{"compound": "tetragonal HfMg₂Te₄", "space_group": "P4₁22, #91", "method": "hybrid DFT (HSE06)", "computed bandgap energy [eV]": 1.05}
{"compound": "tetragonal Al₃Ge₃NNa₄O₁₄", "space_group": "P4̄, #81", "method": "DFT (r2SCAN)", "magnetic moment per atom [Bohr magnetons per atom]": 0.00}